crystal  system  functional  remark  result
amorphous SiO$_{2}$ with a surface OH density of 4.1 nm⁻²  surface Si atom (bonded to 3 O, and to F of the adsorbate; 1.7 Å below the adsorbate-free surface's top heavy atom) beside reacted F2 (split into F (on Si) and FHO (with OH from the slab, with no bond to the surface)), adsorption density 0.69 nm⁻²  r2SCAN on r2SCAN+rVV10 geometries  one small patch, and a learned potential made the glass; the surface is metastable, as it has a lower form; other products may be lower  Si Bader charge (ground state) 3.24 e; Bader charge on Si in the core-hole state, including the charge of the hole 3.54 e
clean Si(100)-p(2×2) with buckled dimers  surface Si atom (bonded to 3 Si, and to F of the adsorbate; 0.3 Å below the adsorbate-free surface's top heavy atom; one of 3 alike) beside reacted SF6 (split into F3S (on Si) and 3 × F (on Si)), adsorption density 0.85 nm⁻²  r2SCAN on r2SCAN+rVV10 geometries  other products may be lower  Si Bader charge (ground state) 0.84 e; Bader charge on Si in the core-hole state, including the charge of the hole -0.23 e; peak-to-peak variation of the initial-state silicon 2p3/2 shift among like atoms 0.15 eV